## NiPS3, sheet
optB86b-vdW results
remark: not the ground state
workfunction: 5.5 eV

## GeSi3C3Sn (P3m1, #156), (11-20) slab, 5.1 Å slab
DFT (PBE) results
workfunction: 4.8 eV

## Si2CGe (R3m, #160), (11-20) slab, 5.1 Å slab
DFT (r2SCAN) results
workfunction: 5.0 eV

## HfTaCrN3 (Imm2), (010) surface, 4.4 Å film
DFT (PBEsol) results
workfunction: 3.3 eV

## ZrTiSi2 (Pmn21, #31), (1 0 0) slab, 7.5 Å slab
DFT (PBEsol) results
workfunction: 3.8 eV

## WMoN (I41md, #109), (1 1 0) slab, 7.5 Å slab
DFT-LDA results
workfunction: 4.6 eV

## B11 TiCu, (1 0 0) slab, 9.4 Å slab
DFT (PBEsol) results
workfunction: 3.7 eV

## Ca2As (I4/mmm), (100) surface, 9.2 Å film
DFT (PBE) results
workfunction: 2.5 eV